r²SCAN+rVV10 run on Si(110) surface with all other sites capped by H, band of the antisymmetric deformation of GeH3 bonded to Ge (2 modes per cell) at the reacting site before the step GeH3* → GeH* + H2(g) (at two bonded surface atoms (Ge-GeH3 and Ge-H)), A_cell = 1.3 nm² finished: harmonic vibrational frequency (intensity-weighted average) = 877 cm⁻¹, harmonic wavenumber after deuteration (H → D) = 623 cm⁻¹
r²SCAN+rVV10 run on α-cristobalite SiO2(101) with a single-silanol density of 4.9 nm⁻², band of the O-H stretch of OH bonded to Si (3 modes per cell) at the reacting site before the step O-H* + Hf(OMe)4 → O-Hf(OMe)3* + MeOH, A_cell = 1.6 nm² (remark: such values missed their lab check in r2SCAN+rVV10) finished: harmonic vibrational frequency (intensity-weighted average) = 3773 cm⁻¹, anharmonic frequency (Morse estimate) = 3582 cm⁻¹, harmonic wavenumber after deuteration (H → D) = 2747 cm⁻¹